First-principles data

Task: estimate the r2SCAN+rVV10 result for orthorhombic La<sub>2</sub>NiS (Cmcm).
Answer: net spin moment 0.00 μB/atom

Task: estimate the r2SCAN+rVV10 result for tetragonal ordered LiSn<sub>0.5</sub>Si<sub>0.5</sub>S<sub>2</sub> (I-42m).
Answer: net spin moment 0.00 μB/atom